Relaxed structures from a DFT study of the reaction Si-H + HBr → Si-Br + H2 of one molecule with one Si-H bond in silicon-rich hydrogenated amorphous silicon nitride (SiN:H) with 13% H (modelled as Si52N56H16)

They can include metastable forms, forms that only their symmetry keeps from distorting, and reference structures, such as a clean host or a free molecule. Many lattices were held, and may come from another functional. Learned potentials proposed many of the starting structures, and made any amorphous part.

A cell of the film with the gas or its products, at a minimum along the reaction's path (1 Br, 17 H, 56 N and 52 Si atoms), relaxed in r2SCAN+rVV10:
126
Lattice="11.2671 -0.0066 -0.0688 -0.0067 11.2445 -0.048 -0.0685 -0.0476 11.0235" pbc="T T T"
Si 9.147 6.735 0.185
H 11.243 4.385 0.307
H 5.372 8.678 0.284
Si 2.022 0.133 0.588
H 0.572 0.391 0.61
H 9.594 1.216 0.561
N 2.821 1.628 0.603
N 4.827 5.886 0.619
Si 2.309 7.409 0.64
Si 3.466 4.768 0.763
N 7.722 5.961 0.771
Si 0.157 8.42 0.826
Si 8.177 1.137 0.948
H 10.209 10.778 1.181
N 7.524 2.675 1.372
N 2.227 5.818 1.393
N 5.069 0.733 1.529
N 10.055 7.543 1.496
N 3.545 8.18 1.746
N 4.071 3.58 1.926
Si 3.794 1.861 2.016
Si 4.732 6.966 1.98
N 2.325 10.543 2.025
H 0.047 3.843 2.137
N 10.424 10.785 2.182
N 7.756 0.17 2.298
Si 7.268 5.957 2.428
N 6.29 7.393 2.438
Si 0.679 9.964 2.378
Si 6.098 0.254 2.78
Si 3.57 9.55 2.833
Si 7.312 2.95 3.104
N 6.525 4.519 3.059
Si 2.438 5.915 3.11
Si 9.003 10.674 3.108
Si 9.416 7.67 3.22
N 5.393 9.963 3.173
Si 4.827 4.425 3.289
N 4.151 5.998 3.305
N 8.613 6.153 3.386
N 8.337 9.067 3.367
Si 6.598 8.688 3.504
Si 0.411 3.842 3.559
H 0.677 9.242 3.634
N 3.302 1.46 3.718
N 6.138 1.74 3.756
N 1.998 4.418 3.793
H 1.106 11.173 3.922
N 8.8 3.154 4.104
N 1.64 7.081 4.064
N 0.235 2.273 4.234
Si 1.647 1.215 4.394
N 10.811 5.004 4.393
Si 9.104 4.889 4.472
N 9.374 0.318 4.592
Si 4.738 1.986 4.74
N 10.361 7.686 4.693
N 4.448 3.687 4.795
Si 2.321 8.519 4.846
Si 9.931 1.925 4.927
Si 0.272 6.468 4.965
H 5.66 7.251 5.041
N 6.325 8.024 5.038
Si 2.854 4.23 5.293
H 6.57 4.028 5.712
H 8.586 5.241 5.804
N 1.039 9.405 5.79
H 7.144 3.595 5.89
Si 8.998 10.521 5.876
Si 10.572 8.828 5.996
N 1.738 1.032 6.096
N 3.33 7.797 6.141
N 7.226 10.446 6.057
N 5.063 1.262 6.327
H 7.626 1.699 6.281
Si 6.401 8.961 6.454
Si 2.63 6.246 6.613
N 0.869 6.455 6.57
Si 2.064 2.64 6.731
Si 6.69 0.702 6.839
N 10.223 1.935 6.808
H 10.309 4.514 6.822
Si 1.626 10.71 6.773
H 8.004 7.379 7.017
Si 4.142 8.877 7.24
Si 4.093 2.13 7.469
N 7.396 8.042 7.502
N 3.174 10.315 7.469
Si 10.171 0.27 7.566
Si 10.688 3.396 7.687
N 10.312 8.18 7.682
H 7.739 3.404 7.869
N 1.165 3.414 8.01
Br 5.202 3.981 7.956
Si 0.358 7.08 8.104
N 0.453 10.853 8.053
N 2.867 5.916 8.313
N 1.523 8.205 8.685
H 5.673 6.158 8.752
N 9.138 10.71 8.791
N 3.369 1.456 8.891
N 4.255 8.235 8.863
Si 1.834 4.703 9.009
Si 3.426 11.004 9.026
Si 7.823 0.579 9.069
Si 8.275 2.895 9.149
N 9.873 3.609 9.22
Si 7.15 7.799 9.153
Si 9.629 9.031 9.155
N 0.405 5.725 9.287
Si 2.871 7.359 9.344
Si 0.941 9.695 9.303
N 6.473 6.242 9.378
N 4.917 10.702 9.784
Si 5.396 9.04 9.897
N 8.627 7.906 10.003
N 2.226 10.453 10.125
Si 10.445 4.963 10.209
Si 3.509 2.422 10.299
N 2.82 4.006 10.311
N 10.929 9.227 10.287
N 5.235 2.291 10.5
N 7.211 0.362 10.693
Si 5.538 0.641 10.91
Si 6.661 3.234 10.902
Si 6.265 5.453 10.864

A cell of the film after the reaction, with the volatile product taken out (1 Br, 15 H, 56 N and 52 Si atoms), relaxed in r2SCAN+rVV10:
124
Lattice="11.2671 -0.0066 -0.0688 -0.0067 11.2445 -0.048 -0.0685 -0.0476 11.0235" pbc="T T T"
Si 9.167 6.761 0.144
H 5.372 8.72 0.239
H 0.021 4.435 0.35
Si 2.04 0.167 0.536
H 9.612 1.246 0.518
N 2.84 1.661 0.546
H 0.59 0.424 0.561
N 4.848 5.916 0.579
Si 2.327 7.433 0.591
Si 3.49 4.797 0.715
N 7.741 5.991 0.732
Si 0.175 8.446 0.782
Si 8.194 1.166 0.901
H 10.223 10.804 1.135
N 7.54 2.704 1.326
N 2.244 5.841 1.343
N 5.085 0.762 1.471
N 10.074 7.568 1.457
N 3.558 8.203 1.703
N 4.09 3.609 1.879
Si 4.745 6.991 1.942
Si 3.809 1.891 1.962
N 2.341 10.572 1.972
H 0.007 3.911 2.126
N 10.439 10.812 2.135
N 7.771 0.196 2.249
Si 0.695 9.993 2.33
Si 7.285 5.984 2.388
N 6.302 7.416 2.401
Si 6.111 0.278 2.724
Si 3.582 9.576 2.785
N 6.543 4.545 3.023
Si 7.319 2.972 3.058
Si 2.444 5.938 3.062
N 5.406 9.989 3.122
Si 9.017 10.7 3.062
Si 4.844 4.451 3.247
Si 9.431 7.694 3.182
N 4.158 6.02 3.263
N 8.353 9.094 3.321
N 8.628 6.178 3.353
Si 0.397 3.879 3.541
Si 6.613 8.717 3.46
H 0.696 9.27 3.586
N 3.308 1.488 3.66
N 6.143 1.762 3.7
N 1.991 4.446 3.752
H 1.116 11.204 3.875
N 1.643 7.101 4.021
N 8.787 3.17 4.08
N 0.235 2.3 4.191
Si 1.654 1.248 4.344
N 10.793 5.018 4.407
N 9.387 0.343 4.547
Si 9.078 4.904 4.451
Si 4.743 2.004 4.684
N 4.467 3.707 4.747
N 10.373 7.713 4.657
Si 2.329 8.544 4.797
Si 9.935 1.95 4.891
Si 0.277 6.49 4.936
H 5.692 7.279 5.008
N 6.345 8.062 4.998
Si 2.871 4.258 5.242
N 1.053 9.435 5.743
H 8.465 5.208 5.762
Si 9.013 10.551 5.835
N 1.759 1.065 6.048
Si 10.587 8.857 5.956
N 7.242 10.487 6.014
N 3.346 7.827 6.09
H 7.598 1.784 6.217
N 5.057 1.264 6.264
Si 6.416 9.002 6.412
N 0.891 6.483 6.532
Si 2.653 6.275 6.564
Si 2.084 2.674 6.683
Si 1.642 10.742 6.724
Si 6.7 0.75 6.779
N 10.239 1.965 6.769
H 10.302 4.551 6.814
H 8.018 7.421 6.975
Si 4.157 8.909 7.19
Si 4.124 2.172 7.406
N 3.188 10.345 7.42
Si 10.188 0.299 7.523
N 7.411 8.083 7.462
N 10.331 8.207 7.641
Si 10.707 3.424 7.655
H 7.833 3.436 7.809
Br 5.347 3.992 7.781
N 1.187 3.448 7.96
N 0.47 10.882 8.005
Si 0.378 7.109 8.064
N 2.904 5.938 8.261
N 1.546 8.231 8.642
H 5.693 6.166 8.707
N 9.155 10.736 8.746
N 3.399 1.498 8.83
N 4.274 8.268 8.814
Si 7.846 0.615 9.019
Si 1.862 4.734 8.957
Si 3.446 11.042 8.97
Si 8.316 2.925 9.109
Si 7.165 7.829 9.112
Si 9.647 9.058 9.113
N 9.921 3.619 9.206
N 0.434 5.755 9.247
N 6.489 6.27 9.335
Si 2.897 7.384 9.296
Si 0.962 9.723 9.255
N 4.938 10.737 9.725
Si 5.411 9.074 9.851
N 8.645 7.931 9.961
N 2.246 10.493 10.07
Si 3.534 2.454 10.245
Si 10.482 4.989 10.178
N 10.95 9.254 10.241
N 2.858 4.041 10.252
N 5.259 2.327 10.441
N 7.231 0.395 10.642
Si 6.286 5.485 10.822
Si 5.558 0.675 10.854
Si 6.685 3.267 10.851

A cell of the film after the reaction, with the volatile product taken out (1 Br, 15 H, 56 N and 52 Si atoms), relaxed in r2SCAN+rVV10:
124
Lattice="11.2671 -0.0066 -0.0688 -0.0067 11.2445 -0.048 -0.0685 -0.0476 11.0235" pbc="T T T"
H 11.151 4.278 0.138
Si 9.124 6.732 0.096
H 5.27 8.702 0.238
Si 2.009 0.135 0.515
H 0.559 0.392 0.534
H 9.573 1.227 0.49
N 2.804 1.634 0.546
N 4.818 5.897 0.549
Si 2.293 7.396 0.568
Si 3.466 4.769 0.702
N 7.686 5.973 0.675
Si 0.142 8.413 0.742
Si 8.156 1.136 0.874
H 10.198 10.79 1.096
N 7.496 2.669 1.308
N 2.212 5.806 1.327
N 10.04 7.535 1.408
N 5.058 0.744 1.454
N 3.517 8.172 1.687
N 4.065 3.586 1.876
Si 4.714 6.969 1.917
Si 3.785 1.868 1.959
N 2.307 10.547 1.956
H 0.024 3.872 2.088
N 10.41 10.788 2.098
N 7.738 0.176 2.231
Si 7.244 5.957 2.336
Si 0.661 9.961 2.296
N 6.272 7.391 2.38
Si 6.078 0.257 2.711
Si 3.547 9.548 2.767
Si 7.282 2.935 3.028
N 6.517 4.517 2.987
Si 2.422 5.913 3.046
Si 8.99 10.67 3.026
Si 9.407 7.67 3.132
N 5.373 9.964 3.096
Si 4.822 4.434 3.245
N 4.134 6 3.241
N 8.608 6.142 3.278
N 8.325 9.063 3.275
Si 6.583 8.695 3.437
Si 0.393 3.842 3.511
H 0.652 9.26 3.564
N 3.304 1.48 3.666
N 6.116 1.742 3.694
N 1.976 4.423 3.748
H 1.129 11.187 3.888
N 8.786 3.126 3.999
N 1.616 7.079 3.993
N 0.229 2.272 4.174
Si 9.063 4.849 4.322
N 10.763 5 4.346
Si 1.658 1.235 4.356
N 9.371 0.306 4.511
N 10.344 7.69 4.611
Si 4.735 2.006 4.705
N 4.462 3.713 4.769
Si 2.301 8.519 4.778
Si 9.926 1.906 4.852
Si 0.248 6.469 4.898
H 5.75 7.225 5.012
N 6.322 8.066 4.984
Si 2.843 4.229 5.247
N 1.022 9.418 5.716
Si 8.97 10.523 5.799
Si 10.552 8.833 5.917
N 7.194 10.495 5.959
N 1.786 1.063 6.06
N 3.31 7.797 6.072
H 7.629 1.758 6.212
Br 7.944 5.232 6.211
N 5.073 1.338 6.302
Si 6.367 9.019 6.39
Si 2.622 6.242 6.541
N 0.858 6.452 6.498
H 10.496 4.471 6.626
N 10.207 1.917 6.724
Si 2.115 2.653 6.73
Si 1.62 10.724 6.703
Si 6.694 0.753 6.766
H 8.033 7.553 6.99
Si 4.118 8.881 7.172
N 3.155 10.313 7.4
Si 10.153 0.258 7.491
Si 4.198 2.274 7.492
N 7.376 8.166 7.478
Si 10.687 3.388 7.568
N 10.293 8.178 7.601
H 7.332 3.317 7.945
N 1.154 3.373 7.995
H 5.035 3.373 8.025
Si 0.337 7.077 8.027
N 0.437 10.848 7.975
N 2.897 5.871 8.233
H 5.752 5.949 8.544
N 1.515 8.183 8.614
N 9.129 10.713 8.725
N 3.346 1.475 8.814
N 4.236 8.228 8.789
Si 1.826 4.688 8.945
Si 3.409 11.028 8.942
Si 7.808 0.573 8.996
N 9.74 3.7 9.006
Si 8.188 2.892 9.082
Si 7.093 7.773 9.092
Si 9.596 9.022 9.073
N 0.395 5.718 9.206
N 6.467 6.162 9.24
Si 0.931 9.684 9.223
Si 2.868 7.333 9.268
N 4.901 10.703 9.7
Si 5.352 9.031 9.849
N 8.593 7.892 9.919
N 2.21 10.46 10.046
Si 10.387 4.961 10.075
Si 3.489 2.414 10.236
N 2.842 4.013 10.237
N 10.91 9.209 10.2
N 5.222 2.296 10.412
N 7.194 0.35 10.622
Si 5.522 0.64 10.83
Si 6.641 3.23 10.85
Si 6.238 5.444 10.765
